Simulation summary

Sc5AsTe5 (C2/m, monoclinic), neutral Sc vacancy (VSc) (site 3 of 3), 33-atom cell by LDA -> average DOS within approximately ±0.4 eV of the Fermi level 0.327 states/eV per atom
CaCu4In8 (C2/m, monoclinic), neutral Cu vacancy (VCu), 26-atom cell by r2SCAN -> average DOS within approximately ±0.4 eV of the Fermi level 0.324 states/eV per atom
Ca3SeC3 (P-6m2) by MACE-MPA-0 (machine-learned potential) -> volume 19.1 Å^3/atom
Cd5ZnSTe5 (Pmm2), neutral Cd interstitial, 24-atom cell, from the pure elements by PBEsol (remark: doubtful) -> formation energy 1.67 eV
CaScPt2Ga2 (P-3m1, trigonal) by r2SCAN -> average DOS within approximately ±0.4 eV of the Fermi level 0.544 states/eV per atom
Sc3HfC2S2 (P3m1, trigonal), Se-for-S substitution (SeS) (next to 3 Hf and 3 Sc), 1 in 8 by r2SCAN -> ΔE_sub 0.80 eV
Mo3Cr (P4/mmm, tetragonal) by r2SCAN -> lattice constant a 3.083 Å, unit-cell parameter c 6.159 Å
rock-salt CeSb, Pb-for-Sb substitution (PbSb), 1 in 16 by PBEsol -> lattice constant a 6.267 Å, ⟨d⟩ from the doped site to its 6 NNs 3.155 Å, volume change per atom 0.144 %
SO3 (P2_1/c, monoclinic), Sn-for-S substitution (SnS), 1 in 8 by GW (G₀W₀@r2SCAN) (remark: doubtful) -> calculated largest eigenvalue gap in the neighborhood of the Fermi level 3.974 eV
Sr2CaO3 (Fddd) by r2SCAN -> formation energy from the elements -3.07 eV atom⁻¹
Co3IrIn8 (P422, tetragonal) by MACE-MPA-0 (machine-learned potential) -> bulk modulus K 70 GPa
YAgS2 (P-421m), (001) surface, 4.1 Å film by MS1 (remark: doubtful: it includes the strain energy of another functional's geometry) -> surface energy per unit area 0.32 J m-2
PbZrO3(010) surface (P2_1/c, monoclinic), 11.1 Å film by r2SCAN+rVV10 -> surface energy per unit area 1.09 J m-2
ordered BaSe1.5S0.5 (P1, triclinic), P-for-Se substitution (PSe) (site 2 of 3), 1 in 18 by HSE06 -> ΔE_sub 1.44 eV
ordered In0.4Ga0.6Sb(100) surface (I-4m2, tetragonal), 8.9 Å film by r2SCAN+rVV10 -> ionisation energy 4.71 eV
Ca4SnP (P4/mmm, tetragonal), Bi-for-Sn substitution (BiSn), 1 in 4 by TM -> average DOS within approximately ±0.4 eV of the Fermi level 0.407 states/eV per atom